Sr2TaNbN2O4 (I4) by TPSS (remark: doubtful: the pseudopotential, basis or grid may have caused an error) => theoretical band gap 1.25 eV